Calculated properties

Ba2SrO3 in Immm, Br_O (site 2 of 2), 6.67% Br doping by HSE06 -> calculated largest energy gap near the Fermi level 3.492 eV, calculated energy gap between occupied and unoccupied states 0.000 eV
Ag2HgGeSTe3 in Cm by HISS -> calculated largest energy gap near the Fermi level 0.866 eV, calculated energy gap between occupied and unoccupied states 0.866 eV
In2GaAl3Sb6 in Pm by HSE06 -> calculated largest energy gap near the Fermi level 1.051 eV, calculated energy gap between occupied and unoccupied states 1.051 eV
Cu2ZnSnS4 in I-4, Co substituting for Sn, 1 in 5 by HSE06 (remark: doubtful: the moment doesn't fit the electron count, so bands are partly filled on this k-mesh) -> calculated largest energy gap near the Fermi level 1.215 eV, calculated energy gap between occupied and unoccupied states 0.000 eV, cell spin magnetic moment 2.733 μB, largest atomic spin magnetic moment 2.416 μB
SrPdF5 in C2/c by r2SCAN -> calculated largest energy gap near the Fermi level 3.219 eV, calculated energy gap between occupied and unoccupied states 0.000 eV
RbNbCl6 in R-3m, Cs_Rb, 12.5% Cs doping by MS-B86bl -> calculated largest energy gap near the Fermi level 2.431 eV, calculated energy gap between occupied and unoccupied states 2.431 eV
CdI2-type SiS2 in P-3m1, Au substituting for Si, 1 in 9 by r2SCAN+D3(BJ) -> calculated largest energy gap near the Fermi level 1.146 eV, calculated energy gap between occupied and unoccupied states 0.000 eV
Mg4STe3 in Pmn21, O_S, 1 out of 4 by r2SCAN -> calculated largest energy gap near the Fermi level 2.433 eV, calculated energy gap between occupied and unoccupied states 2.433 eV
RbKSe5 in Cm, neutral K vacancy, 28-atom cell by HSE06 -> calculated largest energy gap near the Fermi level 1.574 eV, calculated energy gap between occupied and unoccupied states 0.000 eV
NaCa2TlI6 in Amm2, Se_I (site 1 of 4), 1 out of 18 by HSE03 -> calculated largest energy gap near the Fermi level 3.285 eV, cell spin magnetic moment 1 μB, largest atomic spin magnetic moment 0.376 μB
InSbSe3, V_Sb[0] in a sheet, simulation box of 35 atoms by PBEsol -> calculated largest energy gap near the Fermi level 0.947 eV, calculated energy gap between occupied and unoccupied states 0.000 eV
Te4O9 in R-3, Cu_Te (6-fold site), 1 out of 8 by HSE06 (remark: doubtful: the run may have ended in a false, metastable or unconverged electronic or spin state) -> calculated largest energy gap near the Fermi level 2.286 eV, calculated energy gap between occupied and unoccupied states 0.000 eV, cell spin magnetic moment 0.000 μB, largest atomic spin magnetic moment 0.000 μB
thortveitite-type scandium pyrosilicate, La_Sc, 1 out of 6 by PBEsol -> calculated largest energy gap near the Fermi level 4.555 eV, calculated energy gap between occupied and unoccupied states 4.555 eV
Cd4SeTe3 in Pc, As_Te (site 2 of 3), 1 out of 12 by HSE06 -> calculated largest energy gap near the Fermi level 1.167 eV, calculated energy gap between occupied and unoccupied states 0.000 eV
CsCdVCl6 in P312, Cl_i[0], simulation box of 27 atoms by HSE06 (remark: doubtful) -> calculated largest energy gap near the Fermi level 1.683 eV
BaSb in P-62m, V_Sb[0] (site 1 of 2), simulation box of 36 atoms by HSE06 -> calculated largest energy gap near the Fermi level 0.839 eV, calculated energy gap between occupied and unoccupied states 0.000 eV
PbCdSe2 in C2/m, In_Pb (site 1 of 2), 1 out of 12 by r2SCAN+rVV10 -> calculated largest energy gap near the Fermi level 0.492 eV, calculated energy gap between occupied and unoccupied states 0.000 eV
Sc4InAl3N8 in R3m, Mg_Sc (site 2 of 4), 8.33% Mg doping by HSE06 -> calculated largest energy gap near the Fermi level 1.651 eV, calculated energy gap between occupied and unoccupied states 0.000 eV
cryolite-type sodium hexafluoroscandate by r2SCAN+rVV10 -> calculated largest energy gap near the Fermi level 7.966 eV, calculated energy gap between occupied and unoccupied states 7.966 eV
MgCd4HgTe6 in Cm, P_Te (site 1 of 6), 1 out of 18 by HSE06 -> calculated largest energy gap near the Fermi level 1.364 eV, calculated energy gap between occupied and unoccupied states 0.000 eV
Ca3SbBr3 in Pm-3m, neutral Ca vacancy, 28-atom cell by r2SCAN -> calculated largest energy gap near the Fermi level 1.537 eV, calculated energy gap between occupied and unoccupied states 0.000 eV
Ti3SiO8 in Cm, V_O[0] (site 5 of 8), simulation box of 36 atoms by r2SCAN+D3(BJ) -> calculated largest energy gap near the Fermi level 2.087 eV, calculated energy gap between occupied and unoccupied states 1.136 eV
Cd4ZnSeTe4 in Cm, V_Te[0] (site 3 of 4), simulation box of 30 atoms by LDA -> calculated largest energy gap near the Fermi level 0.561 eV, calculated energy gap between occupied and unoccupied states 0.561 eV
In2B5N7 in Cm, Al substituting for B (site 4 of 5), 1 in 15 by HSE06 -> calculated largest energy gap near the Fermi level 1.783 eV, calculated energy gap between occupied and unoccupied states 1.783 eV
MgAgAs-type TiPtGe, Y_Ti, 1 out of 8 by HSE06 -> calculated largest energy gap near the Fermi level 1.353 eV, calculated energy gap between occupied and unoccupied states 0.000 eV
VTaO4 in C2/m by M11 -> calculated largest energy gap near the Fermi level 9.603 eV, calculated energy gap between occupied and unoccupied states 9.603 eV, largest atomic spin magnetic moment 1.844 μB
Ag2PbGeS4 in Ama2, neutral Ag-on-Ge antisite, 32-atom cell by AM05 -> calculated largest energy gap near the Fermi level 1.114 eV, calculated energy gap between occupied and unoccupied states 0.000 eV; vs experiment: undoped Ag2PbGeS4 (orthorhombic, Ama2): band gap 1.68 eV
scheelite-type yttrium vanadate, Ta_V, 1 out of 4 by HISS -> calculated largest energy gap near the Fermi level 5.425 eV, calculated energy gap between occupied and unoccupied states 5.425 eV; vs experiment: undoped YVO4 (I41/amd): band gap 3.8 eV
fluorite calcium difluoride by PBEsol+D3(BJ) -> calculated largest energy gap near the Fermi level 7.190 eV, calculated energy gap between occupied and unoccupied states 7.190 eV; vs experiment: band gap 12.1 eV
Ga5AlNP5 in Pm, In_Ga (site 4 of 5), 1 out of 10 by HSE06 -> calculated largest energy gap near the Fermi level 0.973 eV, calculated energy gap between occupied and unoccupied states 0.973 eV
Ca3MgO4 in Cmmm by HSE06 -> calculated largest energy gap near the Fermi level 5.622 eV, calculated energy gap between occupied and unoccupied states 5.622 eV
wurtzite gallium(III) arsenide, Hg_Ga, 1 out of 18 by r2SCAN -> calculated largest energy gap near the Fermi level 0.709 eV, calculated energy gap between occupied and unoccupied states 0.000 eV; vs experiment: undoped GaAs (sphalerite, F-43m): band gap 1.43 eV (at Γ)